| Formula | Case | Method | Remark | Formation plus migration energy for long-range diffusion, from the lowest-energy site, charge state +1 [eV] |
|---|---|---|---|---|
| interstitial H in amorphous In-Si oxide (In:Si = 14:1) | 152-atom sample no. 4, Fermi level at the conduction band minimum, against ½H2 | HISS | a learned potential made the glass; the activation energy is too high, to judge by measurements on In-Ga-Zn oxides | 0.09 |
| interstitial H in amorphous In-Zn-O with an In/Zn atomic ratio of 2/1 | 168-atom sample no. 4, Fermi level at the conduction band minimum, against ½H2 | HISS | a learned potential made the glass; the activation energy is too high, to judge by measurements | -0.09 |